First-principles data

Within PET-OMat-S (machine-learned potential), Heusler Fe2GaMn (remark: not the ground state) is found to have a V/N of 11.5 Å3/atom.